[PBEsol] La14AlSn in P4/mmm, neutral He interstitial, 32-atom cell, from the pure elements: energy of formation = 1.4 eV
[HSE06] AuCsSe₃(0 0 1) slab in C2/c, 14.1 Å thick film: theoretical direct band gap = 2.467 eV
[r2SCAN] Y4Se3S in Pm-3m, neutral Se vacancy, 32-atom cell, from the pure elements: energy of formation = 3.9 eV
[HISS] Pt7Pd2 in P-31m, (0001) surface, 20.3 Å film (remark: doubtful: it includes the strain energy of another functional's geometry): surface energy γ = 1.6 J/m²